DFT results

formula	symmetry	system	functional	remark	conduction-band effective mass [m0]	lab value
monoclinic tungstia	P2_1/c, #14	(010) in-plane biaxial strain of +1.5%	HSE	-	0.37	unstrained WO3 (P21/c): electron mass = 0.9 m_e (298 K, approximate value)
AgNa2O2Rb	I4/mmm, #139	-	MS0	doubtful	0.74	-
C38H22	P2_1/c, #14	-	MS1	doubtful: the k-points may have missed a band edge, or a crossing of bands	3.40	-
Li2ScTe4Y	P-1, #2	-	BLYP	doubtful: the gap is so narrow that the bands may be inverted	0.34	-
In2Mg2Se3Te2	P-3m1, #164	-	BEEF-vdW	-	0.13	-
M'-LuTaO4	P2/c	+0.75% biaxial strain in the (010) plane	GGA-PBEsol	-	1.88	-
Mg4O9Ta2	P321, #150	-	LDA	doubtful	1.78	-
HfLa2O6Sr	R-3, #148	-	r²SCAN	-	0.60	-